Compound  Symmetry  Functional  CBM effective mass [mₑ]
K2PdS2  Cmc21  GGA-PBEsol  0.74